Simulation summary

## LiZrPtGa (F-43m, #216), (110)-oriented surface, 4.4 Å slab
r2SCAN+rVV10 results
calculated Eg: 0.00 eV

## Cs2PdSb2 (Cmcm, #63), (010)-oriented surface, 15.1 Å slab
HSE06 results
remark: doubtful: the k-points may have missed a band edge, or a crossing of bands
calculated Eg: 1.33 eV

## Ca4Bi4O8IBr3 (Cm, #8)
HSE06 results
calculated Eg: 4.23 eV

## Ti2MoC3 (Pnma)
LDA results
calculated Eg: 0.00 eV

## LiBr, (11-20)-oriented slab, t ≈ 8 Å, outermost Br atoms replaced with Cl
HSE06 results
calculated Eg: 6.43 eV

## Y8FeSb3Te4 (R-3m, #166)
SG4 results
calculated Eg: 0.00 eV

## GeSnSiC3 (P1, #1)
HSE06 results
calculated Eg: 0.64 eV

## TiCl2 (C2/m), sheet, 1 layer
EV93 results
calculated Eg: 0.41 eV

## Al (P4132), (001) surface, 8.7 Å film
HSE06 results
calculated Eg: 0.00 eV
experiment: bulk Al (Fm-3m): band gap = 0 eV (a metal, no gap)

## ZnSn2Bi (R3m), (11-20) surface, 8.7 Å film
sX-LDA results
calculated Eg: 0.00 eV

## Ta4FeRh (P4/mcc, #124), (101)-oriented surface, 3.9 Å slab
PBEsol results
calculated Eg: 0.00 eV

## V3Pd6Cu2Ag (Cmmm)
LDA results
calculated Eg: 0.00 eV